DFT results

Cd3MgO8Zn4 [Pm, no. 6] by PBE+D3 (remark: doubtful: it includes the strain energy of another functional's geometry) -> ΔEf -1.41 eV per atom
AgCu3F12Ni2 [Cmmm, no. 65] by PBE+U -> ΔEf -1.92 eV per atom